compound	space group	system	method	remark	result
titanium nitride Ti$_{2}$N	P4$_{2}$/mnm	Cr$_\text{i}$ diffusion	r2SCAN	not checked against measurements; a lower path may be missing	energy barrier for migration parallel to [001] 0.27 eV; upper bound on the migration barrier for three-dimensional diffusion 2.03 eV; dissolution energy of Cr at the rate-limiting saddle point (reference: bulk chromium) 5.19 eV
amorphous Al$_{2}$O$_{3}$ with a surface OH density of 7.2 nm⁻²	-	C atom (bonded to 3 H and C; one of 8 alike) of intact adsorbed Ti(OiPr)4, coverage 0.45 per nm²	r2SCAN+rVV10	one small patch, and a learned potential made the glass; the surface is metastable, as it has a lower form; a bond of the surface opens	length of the C–H bond 1.09 angstrom; d_C-C 1.52 angstrom; height h above the top non-H atom of the adsorbate-free slab 1.5 angstrom